Calculated properties

Crystal	Symmetry	Case	Theory	Hole conductivity effective mass (directional harmonic mean) [mₑ]
rock-salt strontium monoselenide	-	+1% biaxial strain in the (001) plane	GLLB-SC	0.529
Zr3Ge3N8	No. 146	-	BLYP	1.375